crystal & symmetry & method & ΔE (vs. R3m phase) [meV atom⁻¹] \\
\hline
3C-SiC & #216 & DFT (PBEsol) & 0.22 \\